First-principles data

1. corundum-type indium oxide: r2SCANh, of the electrons alone, at long wavelengths birefringence 0.051, refractive index 2.044 [measured: In2O3 (Ia-3): refractive index = 2.1]
2. CrTiO3(OH) (space group #26): HSE06, on the structure from r2SCAN+U, of the electrons alone, at long wavelengths birefringence 0.222, refractive index 2.151
3. GeSiSe3 (space group #14): r2SCAN, of the electrons alone, at long wavelengths birefringence 0.379, refractive index 2.833
4. SrLu2O4 (strontium lutetium oxide) (space group #63): PBE0, of the electrons alone, at long wavelengths birefringence 0.071, refractive index 1.920
5. Ga2Te3 (gallium(III) telluride) (space group #9): r2SCANh, of the electrons alone, at long wavelengths birefringence 0.118, refractive index 2.968
6. K2Cd2Si2O7 (space group P-31m): PBE0, of the electrons alone, at long wavelengths birefringence 0.011, refractive index 1.736
7. Na2CoGeO4 (space group #31): HSE06, on the structure from r2SCAN+U, of the electrons alone, at long wavelengths birefringence 0.108, refractive index 1.676
8. ScSbO3 (space group R3m): r2SCAN, of the electrons alone, at long wavelengths birefringence 0.118, refractive index 2.089